Simulation summary

Task: estimate the HSE06 on r2SCAN geometries result for an O atom (bonded to 1 In, 1 Ga and 1 Zn; 2.98 Å from the defect) at an O vacancy (charge 0; the missing O was bonded to 2 In and 1 Zn; nearest metals Zn at 1.7 Å, In at 1.8 Å, In at 2.2 Å, Zn at 2.7 Å and Zn at 3.1 Å) in InGaZnO4 with an amorphous structure (remark: such values missed their lab check; a learned potential made the glass).
Answer: nuclear quadrupole coupling constant C_Q of ¹⁷O 5.75 MHz

Q: What does r2SCAN meta-GGA give for an O atom (bonded to 2 In, 1 Ga and 1 Zn; 3.41 Å from the defect) at interstitial H (charge -1; as a hydroxyl; nearest metals Zn at 2.5 Å, In at 2.7 Å, In at 2.7 Å, In at 2.9 Å and Ga at 3.1 Å) in amorphous mixed oxide of indium, gallium and zinc in the atomic proportions 4:2:3 (remark: such values missed their lab check; a learned potential made the glass; it may ionize in a larger cell; metals trap two of the electrons, and in HSE06 such forms are almost never as stable as charge +1)?
A: The nuclear quadrupole coupling constant C_Q of ¹⁷O is -2.86 MHz and the EFG asymmetry parameter η is 0.60.

Q: What does r2SCAN meta-GGA give for an O atom (of a hydroxyl; neighbours In at 2.24 Å (which has 6 O), In at 2.25 Å (6 O), In at 2.46 Å (5 O); H at 0.972 Å; 0.97 Å from the defect) at an O vacancy holding two H (charge +2; as one H on metal and a hydroxyl; the missing O was bonded to 4 In; nearest metals In at 2.1 Å, In at 2.2 Å, In at 2.3 Å, In at 2.7 Å and In at 3.6 Å) in amorphous mixed oxide of indium, gallium and zinc in the atomic proportions 4:1:1 (remark: such values missed their lab check; a learned potential made the glass; includes a lasting rearrangement of the glass)?
A: The nuclear quadrupole coupling constant C_Q of ¹⁷O is -6.13 MHz and the EFG asymmetry parameter η is 0.43.

Q: What does r2SCAN meta-GGA give for an O atom (bonded to 1 Ga and 2 Zn; 2.81 Å from the defect) at interstitial H (charge -1; as H on metal; nearest metals Zn at 1.7 Å, In at 1.9 Å, Zn at 3.2 Å, Ga at 3.3 Å and Ga at 3.3 Å) in amorphous mixed oxide of indium, gallium and zinc in the atomic proportions 1:1:2 (remark: such values missed their lab check; a learned potential made the glass; usually not the lowest form at this charge)?
A: The nuclear quadrupole coupling constant C_Q of ¹⁷O is 3.86 MHz and the EFG asymmetry parameter η is 0.62.

Q: What does r2SCAN meta-GGA give for an O atom (bonded to 2 In and 1 Zn; 2.92 Å from the defect) at interstitial H (charge -1; as a hydroxyl; nearest metals In at 2.5 Å, In at 2.8 Å, In at 2.8 Å, In at 3.1 Å and In at 3.4 Å) in amorphous ternary oxide containing indium and zinc in a mole ratio of 2 to 1 (remark: such values missed their lab check; a learned potential made the glass; metals trap two of the electrons, and in HSE06 such forms are almost never as stable as charge +1; includes a lasting rearrangement of the glass)?
A: The nuclear quadrupole coupling constant C_Q of ¹⁷O is 5.05 MHz and the EFG asymmetry parameter η is 0.47.

Q: What does LAK on r2SCAN geometries give for an O atom (bonded to 3 In at 2.04 to 2.14 Å) in amorphous ternary oxide containing indium and zinc in a mole ratio of 5 to 1 (non-defective cell, melt-quench realization 1) (remark: such values missed their lab check; a learned potential made the glass)?
A: The nuclear quadrupole coupling constant C_Q of ¹⁷O is 4.30 MHz.

Task: estimate the r2SCAN with semicore states result for an O atom (bonded to 1 Ga and 2 Zn at 1.81 to 2.03 Å) in amorphous In-Ga-Zn oxide (In:Ga:Zn = 1:1:4) (defect-free, quenched sample 1) (remark: such values missed their lab check; a learned potential made the glass).
Answer: nuclear quadrupole coupling constant C_Q of ¹⁷O 3.86 MHz

Task: estimate the LAK on r2SCAN geometries result for an O atom (bonded to 2 Ga and 1 Zn; 3.28 Å from the defect) at an O vacancy holding one H (charge +1; as H on metal; the missing O was bonded to 2 In and 1 Ga; nearest metals In at 2.0 Å, In at 2.4 Å, Ga at 2.4 Å, Ga at 3.2 Å and Zn at 3.5 Å) in amorphous mixed oxide of indium, gallium and zinc in the atomic proportions 3:1:2 (remark: such values missed their lab check; a learned potential made the glass).
Answer: nuclear quadrupole coupling constant C_Q of ¹⁷O 5.23 MHz

Q: What does HSE06 on r2SCAN geometries give for an O atom (bonded to 2 In and 2 Zn; 2.68 Å from the defect) at interstitial H (charge -1; as H on metal; nearest metals Zn at 1.6 Å, Zn at 1.8 Å, Zn at 2.3 Å, Zn at 3.1 Å and In at 3.3 Å) in amorphous In-Zn oxide (In:Zn = 1:2) (remark: such values missed their lab check; a learned potential made the glass; usually not the lowest form at this charge; includes a lasting rearrangement of the glass)?
A: The nuclear quadrupole coupling constant C_Q of ¹⁷O is 3.20 MHz.

Task: estimate the HSE06 on r2SCAN geometries result for an O atom (bonded to 1 In and 3 Zn; 2.50 Å from the defect) at interstitial H (charge -1; as H on metal; nearest metals Zn at 1.6 Å, Zn at 1.7 Å, Zn at 2.6 Å, Zn at 2.6 Å and Zn at 2.8 Å) in amorphous ternary oxide containing indium and zinc in a mole ratio of 1 to 3 (remark: such values missed their lab check; a learned potential made the glass; usually not the lowest form at this charge; includes a lasting rearrangement of the glass).
Answer: nuclear quadrupole coupling constant C_Q of ¹⁷O -2.74 MHz

Q: What does LAK on r2SCAN geometries give for an O atom (bonded to 1 In, 1 Ga and 1 Zn at 1.83 to 2.09 Å) (the lower in coupling of 2 such) in amorphous In-Ga-Zn oxide (In:Ga:Zn = 1:3:6) (defect-free, quenched sample 4) (remark: such values missed their lab check; a learned potential made the glass)?
A: The nuclear quadrupole coupling constant C_Q of ¹⁷O is 4.16 MHz.

Q: What does HSE06 on r2SCAN geometries give for an O atom (bonded to 3 In and 1 Zn; 2.69 Å from the defect) at an O vacancy (charge 0; the missing O was bonded to 2 In, 1 Ga and 1 Zn; nearest metals Ga at 1.8 Å, In at 2.1 Å, In at 2.1 Å, Zn at 2.5 Å and Ga at 3.5 Å) in amorphous mixed oxide of indium, gallium and zinc in the atomic proportions 5:1:3 (remark: such values missed their lab check; a learned potential made the glass)?
A: The nuclear quadrupole coupling constant C_Q of ¹⁷O is -3.49 MHz.

Q: What does r2SCAN meta-GGA give for an O atom (bonded to 2 Ga and 1 Zn; 3.48 Å from the defect) at interstitial H (charge -1; as a hydroxyl; nearest metals Zn at 2.3 Å, Zn at 2.4 Å, Ga at 2.5 Å, In at 2.7 Å and In at 3.0 Å) in amorphous mixed oxide of indium, gallium and zinc in the atomic proportions 1:2:1 (remark: such values missed their lab check; a learned potential made the glass; metals trap two of the electrons, and in HSE06 such forms are almost never as stable as charge +1)?
A: The nuclear quadrupole coupling constant C_Q of ¹⁷O is 5.27 MHz and the EFG asymmetry parameter η is 0.53.

Task: estimate the HSE06 on r2SCAN geometries result for an O atom (bonded to 4 Ga; 2.53 Å from the defect) at interstitial H (charge -1; as H on metal; nearest metals Ga at 1.6 Å, Ga at 1.7 Å, Ga at 2.9 Å, Ga at 3.1 Å and Ga at 3.2 Å) in amorphous In-Ga-Zn oxide (In:Ga:Zn = 1:4:1) (remark: such values missed their lab check; a learned potential made the glass; usually not the lowest form at this charge).
Answer: nuclear quadrupole coupling constant C_Q of ¹⁷O 3.87 MHz

Q: What does HSE06 on r2SCAN geometries give for an O atom (bonded to 3 In and 1 Zn; 2.96 Å from the defect) at an O vacancy holding two H (charge +2; as one H on metal and a hydroxyl; the missing O was bonded to 3 In and 1 Zn; nearest metals Zn at 1.9 Å, In at 2.2 Å, In at 2.2 Å, In at 2.7 Å and Zn at 3.3 Å) in amorphous ternary oxide containing indium and zinc in a mole ratio of 1 to 1 (remark: such values missed their lab check; a learned potential made the glass; the structure isn't a minimum in HSE06)?
A: The nuclear quadrupole coupling constant C_Q of ¹⁷O is -2.66 MHz.

Q: What does HSE06 on r2SCAN geometries give for an O atom (bonded to 4 In; 2.39 Å from the defect) at an O vacancy (charge +2; the missing O was bonded to 4 In; nearest metals In at 2.1 Å, In at 2.4 Å, In at 2.6 Å, In at 2.6 Å and Zn at 3.4 Å) in amorphous mixed oxide of indium, gallium and zinc in the atomic proportions 10:1:1 (remark: such values missed their lab check; a learned potential made the glass)?
A: The nuclear quadrupole coupling constant C_Q of ¹⁷O is 2.38 MHz.